- intermetallic Cu₂AgZn (P4/mmm): PBEsol ΔH_f -0.01 eV/atom
- intermetallic Nb₃W₃AlSn (R3): r2SCAN ΔH_f -0.08 eV/atom
- YCo₂Si₂ (yttrium cobalt silicide) (I4/mmm): PBEsol near-Fermi-level density of states (DOS, window half-width ≈ 0.2 eV) 0.560 states/eV per atom, directionally averaged bare plasma frequency 3.974 eV, bare in-plane plasma frequency ω_p,ab 3.443 eV, Drude plasma frequency for light polarized along c 4.866 eV, orientationally averaged ρλ figure of merit 13.84 10⁻¹⁶ Ω m², ρλ perpendicular to the c-axis 16.33 10⁻¹⁶ Ω m²
- V₆WSi (vanadium tungsten silicide) (Pm-3): PBEsol softest optical mode frequency at q = 0 (negative if unstable) 141.1 cm-1, electron-phonon coupling strength λ 0.300, mean free path l_e of conduction electrons at 300 K 3.385 nm